Simulation summary

According to r2SCAN+rVV10, Br₂RbTl in P4/mmm has a net magnetization of 0.00 μB/atom.